Within r2SCAN+rVV10//rev-vdW-DF2, the CH<sub>2</sub>* → CH* + H* step on the (101) face of Al/Cu-terminated θ-CuAl<sub>2</sub> (remark: the same calculation in rev-vdW-DF2 missed its lab check) is found to have a forward activation barrier from the adsorbed reactant of 1.09 eV. Within r2SCAN+rVV10, the Ruddlesden-Popper form of Ba<sub>3</sub>Hf<sub>2</sub>O<sub>7</sub> ((001) film at +2% biaxial strain, space group I4/mmm, the ideal Ruddlesden-Popper cell's axes a ≤ b) (remark: this method missed its lab check; functionals give different space groups; r2SCAN+rVV10 missed a lab check of how strain shifts anatase's soft mode) is found to have a soft-mode share of the a-axis lattice permittivity of 0.56 and a fraction of the b-axis ionic permittivity due to the soft mode of 0.56. Within ωB97M-V/SMD//B3LYP-D4, Int-1 on the aqueous F⁻ pathway breaking the Si-N bond of the cluster SiF<sub>3</sub>-NHSi(CH<sub>3</sub>)<sub>3</sub> (model of SiCN) (3 further explicit waters, etchant at 1 mol/L, associative path; at this point: adduct) is found to have a Wiberg bond index (WBI) for the Si-N bond to the departing group of 0.76, an intrinsic atomic orbital partial charge on the central silicon atom of 1.99 e and a charge of the departing N atom in the intrinsic atomic orbital basis of -1.17 e. A surface W atom (bonded to 10 W, and to O of the adsorbate; 0.1 Å above the adsorbate-free surface's top heavy atom) beside intact adsorbed AlMe2(OiPr) on bare W(110) (coverage 0.88 per nm²) was studied in RPBE ΔSCF on r2SCAN+rVV10 geometries (remark: its lab check passed, but had no case like this; at best metastable, as a reacted form is lower), where its W 4f7/2 binding energy (referenced to the Fermi level, calibrated to one measured line) equals 31.49 eV and its W 4f7/2 core-level shift with respect to the substrate line equals 0.10 eV. [Ru(C<sub>2</sub>O<sub>4</sub>)<sub>2</sub>(H<sub>2</sub>O)<sub>2</sub>]²⁻(aq) (octahedral, singlet, ligand bound by 4 carboxyl O; ligand, in any protonation state: oxalate) was studied in ωB97M-V/SMD//B3LYP-D4 with 12 explicit outer waters, where its net intrinsic atomic orbital charge of the outer-sphere water molecules equals -0.44 e. Ru(GeCl<sub>3</sub>)<sub>2</sub>(CO)<sub>4</sub>(s) (molecular crystal, space group P21/c, 2 formula units per primitive cell) was studied in rev-vdW-DF2 (remark: this method missed its lab check on differences between like compounds), where its Δ_subE_ZPE equals -3.3 kJ/mol. Within r2SCAN+rVV10, a surface Rh atom (bonded to 9 Rh, and to 2 C of the adsorbate; 0.2 Å above the adsorbate-free surface's top heavy atom; one of 2 alike) beside intact adsorbed Ru(EtCp)2 on Rh(111) (clean surface) (coverage 1.01 per nm²) (remark: partly dissociated, with a bond stretched by over 18%) is found to have a shortest Rh–Rh bond of 2.68 Å, a longest Rh-Rh bond distance of 2.81 Å, a minimum Rh–C bond distance to the adsorbed species of 2.15 Å and a longest surface–adsorbate Rh–C bond of 2.19 Å. a substrate-free HfO<sub>2</sub> film with a thickness of 6 cation layers, cut parallel to the (111) plane of the polar Pca21 crystal (polar axis c, with 1 × (OH⁻ added on the positive face and H⁺ added on the negative face), doped with 1 La for Hf and 1 interstitial H per 45 Å² cell, dopants in the outermost cation layer at the polarization's positive face) was studied in r2SCAN+rVV10 (remark: not checked against measurements; includes a lasting rearrangement of the host), where its average ECN of La equals 6.0, its average nearest-neighbor bond length of La equals 2.425 Å, its average Bader effective charge of La equals 2.19 e, its shortest lanthanum–hydrogen distance equals 4.10 Å and its mean change of the bond vectors well away from the dopants equals 0.00 Å. Within r2SCAN+rVV10//rev-vdW-DF2, the NiCl/NiAl(110) adsorption system (Al/Ni-terminated, 5.3 C<sub>2</sub>H<sub>5</sub>/nm² preadsorbed) (0.94 nm² cell) (remark: the same calculation in rev-vdW-DF2 missed its lab check on clean surfaces; an adsorbed state may be short-lived; the layer has a lower arrangement that the search missed) is found to have a formation energy E<sub>f</sub> with respect to solid nickel and gaseous HCl and H<sub>2</sub> of -1.01 eV and a shift in adsorption energy vs. the clean surface (positive if weaker) of -0.62 eV. Ir<sub>Ga</sub> in alpha-GaN (charge 0, spin 1, about Cs symmetry, nucleus: N with 3 Ga at 1.91 to 1.96 Å and 1 Ir at 2.04 Å, 2.04 Å from the atom with the most spin, mean of 2 alike) was studied in r2SCAN on HSE06 geometries, where its C<sub>Q</sub>(¹⁴N) equals 0.79 MHz and its net unpaired spin inside the atomic Voronoi polyhedron equals 0.153 electrons. a Ga vacancy with added 2 H near the interface of SiO2 on the polar faces of GaN (3.3 Å into the GaN from interface 1, the Ga face, (0001), of GaN against SiO2) was studied in TASK (remark: one site in one model; the same calculation in HSE06 missed its lab check), where its E<sub>t</sub> − E<sub>v</sub> (0/-1), GaN equals 0.16 eV. Within r2SCAN+rVV10 on rescaled rev-vdW-DF2 geometries, a substitutional Zr impurity at a lattice site 2.1 Å beneath the (111) surface of Cu (remark: the same calculation in rev-vdW-DF2 missed its lab check on pure metals) is found to have a substitutional formation energy E<sub>form</sub> (Zr supplied by solid zirconium, Cu removed to solid copper) of 0.55 eV and a segregation energy relative to the equivalent site 4.1 Å below the surface (negative if this site is favored) of -0.16 eV. Within detailed balance with unit sticking on RPBE//rev-vdW-DF2, Al(N(CH3)2)2(acac) adsorbed on Al-terminated Ni2Al3(10-11) (acac: acetylacetonate) (remark: the same calculation in rev-vdW-DF2 missed its lab check on binding energies) is found to have a log₁₀ of the desorption rate coefficient in s⁻¹ at 200 °C of 9.4, a log₁₀ of the desorption rate coefficient in s⁻¹ at 300 °C of 11.6 and a log₁₀ of the desorption rate coefficient in s⁻¹ at 400 °C of 13.0. the reaction (CH3)2NNH2* → N(CH3)2* + NH2* on Ir(111) precovered with 2.5 Me-amd per nm² (1.61 nm² cell, Me-amd: N,N'-dimethylacetamidinate) was studied in rev-vdW-DF2 (remark: this method missed its lab check on clean surfaces' barriers; the clean surface's cell may differ in width), where its ΔE<sub>TS</sub> relative to the clean surface (gas-phase reference for both) equals 0.82 eV. Within DD-r2SCAN, Be on Al's site next to a vacancy of N in wurtzite AlN in P63mc (net spin 1 μB at charge +1 and 0 μB at charge 0) (remark: such values missed their lab check) is found to have an E(q = +1, R<sub>eq</sub> of q = 0) − E(q = +1, R<sub>eq</sub> of q = +1) of 1.15 eV, a Huang–Rhys S of the final charge state +1 after a vertical transition at the geometry of charge state 0 of 29, an effective harmonic phonon energy of the q = +1 potential energy curve in the +1/0 configuration coordinate diagram of 35 meV, an E(q = 0, R<sub>eq</sub> of q = +1) − E(q = 0, R<sub>eq</sub> of q = 0) of 1.24 eV, a Huang–Rhys S of the final charge state 0 after a vertical transition at the geometry of charge state +1 of 26 and an effective harmonic phonon energy of the q = 0 potential energy curve in the +1/0 configuration coordinate diagram of 43 meV. Mg on In's site at the In core of the 90° Shockley partial in InP in F-43m (Burgers vector 1/6⟨112⟩, line along ⟨110⟩, glide plane (111), core structure: glide set, with the double-period reconstruction, one defect per 16.7 Å of line) was studied in HSE06 on r2SCAN geometries (remark: the same calculation in r2SCAN missed its lab check in Si; includes the potential of a charged line, which depends on the cell), where its defect–dislocation binding energy at E<sub>F</sub> = E<sub>V</sub> + 0.82 eV, positive for attraction equals 0.60 eV and its defect–dislocation binding energy at E<sub>F</sub> = E<sub>V</sub> + 1.35 eV, positive for attraction equals 0.00 eV.